{"formula": "α-cristobalite SiO₂(101) with 4.9 Q3 silanols (single Si-OH) per nm²", "case": "reaction O-Si(nPr)(OMe)2* + H → O-Si(OMe)2* + C3H8 (ligand's removal by a hydrogen atom; following O-H* + Si(nPr)(OMe)3 → O-Si(nPr)(OMe)2* + MeOH; the grafted Si is bonded to one O of the surface), surface cell area 1.63 nm²", "xc": "r2SCAN+rVV10", "Bader charge of the reacting Si atom at the transition state [e]": 2.77, "Bader charge of the reacting C atom at the transition state [e]": -0.38, "Bader charge of the reacting H atom at the transition state [e]": -0.07}